Computed values

Crystal & Space group & Method & Lattice constant a [Å] & Lattice constant b [Å] & Lattice constant c [Å] & Β of the conventional cell [°] \\
\hline
VTi$_2$PbO$_7$ & P2$_1$/m & PBE+U & 6.624 & 3.858 & 10.89 & 98.40 \\